Calculated properties

Crystal, Space group, Functional, Bulk modulus [GPa]
BaCu3Ru4O12, #204, SevenNet-l3i5 (machine-learned potential), 205